ωB97X-D3(BJ) predicts that the gas-phase protonolysis TS for VOCl3 + CH3OH → VO(CH3O)Cl2 + HCl (singlet pathway) has an interatomic distance R(V-Cl) of the cleaving bond of 2.67 Å, a V–Cl Mayer BO (bond being broken) of 0.49, an interatomic distance R(H-O) of the cleaving bond of 1.34 Å, a H–O Mayer BO (bond being broken) of 0.26, a r(V–O) for the bond being formed of 1.87 Å and a Mayer bond index for the forming V-O bond of 0.77.
RPBE//r2SCAN+rVV10 predicts that the etch step (*Si)(*SiH)2Si• + ClF3(g) → (*Si)(*SiH)2SiF + ClF2(g) (the dangling bond taking F from ClF3) on H-terminated Si(110) (one H per surface Si atom) (cell area 1.25 nm²) (remark: not checked against measurements; other bonds change too) has an E(adsorbed products) − E(separated reactants) of -5.48 eV.
PBEsol ΔSCF on r2SCAN geometries gives an O atom (bonded to 3 Hf at 2.07 to 2.13 Å; 2.3 Å from the defect's centre; 3.7 Å into the monoclinic HfO2(010) from the electrode's outer plane) at an O vacancy (1.7 Å into the monoclinic HfO2(010) from the electrode's outer plane) in a stack of metal-insulator-metal stack (monoclinic HfO2(010), Mo(110) electrodes, O excess of 5.6 atoms/nm²) (remark: atoms' shifts narrowly missed their lab check; one small model of the interface; the oxide's binding energies are probably too high) a Fermi-level-referenced O 1s binding energy (calibrated with one measured line) of 531.03 eV.
HSE06 ΔSCF on r2SCAN+rVV10 geometries predicts that an O atom (bonded to C and Si, and to Hf of the surface) of intact adsorbed Si(OEt)4 on clean m-HfO2(001) (surface coverage 0.95 nm⁻²) (remark: not checked against measurements; the surface is metastable, as it has a lower form; partly dissociated, with a bond stretched by over 18%; at best metastable, as a reacted form is lower) has an O 1s XPS chemical shift with respect to gaseous tetraethyl orthosilicate (O bonded to C and Si) of 0.45 eV.
r2SCAN on HSE06 geometries gives the (S_As–Ga_As) defect complex in GaAs (charge +1, spin 1, about Cs symmetry, nucleus: As with 4 Ga at 2.45 to 2.49 Å, 3.94 Å from the atom with the most spin, mean of 2 alike) (remark: the ground state is unsure; the isotropic part lacks core polarization; in a test radical the isotropic part was over 25% off the all-electron value) a ⁷⁵As isotropic hyperfine coupling constant a_iso of 26.1 MHz and a b(⁷⁵As) (anisotropic hf term, A∥ = a + 2b) of 12.3 MHz.
harmonic transition-state theory on optB88-vdW//rev-vdW-DF2 predicts that the reaction CH3OH* → CH3* + OH* on Ru(10-15) precovered with 2.2 tmm per nm² (1.35 nm² cell, tmm: trimethylenemethane) (remark: the same calculation in rev-vdW-DF2 missed its lab check on clean surfaces' barriers; the layer rearranges into a lower form than its reference; the layer has a lower arrangement that the search missed; counts from the reactant's rearranged layer; the search may have missed a lower arrangement of the layer) has a 200 °C forward rate constant, log10(k/s⁻¹) of -2.0, a 300 °C forward rate constant, log10(k/s⁻¹) of 0.5 and a 400 °C forward rate constant, log10(k/s⁻¹) of 2.3.
HSE06 on r2SCAN geometries gives an O atom (bonded to 2 In and 1 Ga; 2.78 Å from the defect) at interstitial H (charge -1; as H on metal; nearest metals Ga at 1.5 Å, In at 2.7 Å, Ga at 2.8 Å, Ga at 3.5 Å and Ga at 3.6 Å) in amorphous In-Ga-O with In:Ga = 1:2 (remark: such values missed their lab check; a learned potential made the glass; usually not the lowest form at this charge; includes a lasting rearrangement of the glass) a ¹⁷O quadrupolar coupling constant C_Q of 4.49 MHz.
BEEF-vdW on rev-vdW-DF2 geometries gives an ordered monolayer of the thiol C11H25NS (R-SH → RS* + ½ H2, R = 11-aminoundecyl) on unmodified silver (111) (remark: not checked against measurements; without the metal adatoms that real thiolates bind; a small difference, which magnifies errors) a reaction energy per additional molecule as coverage goes from 3.97 to 4.63 nm⁻² (negative if favourable) of -1.3 eV and a reaction energy per additional molecule as coverage goes from 4.63 to 5.56 nm⁻² (negative if favourable) of -0.8 eV.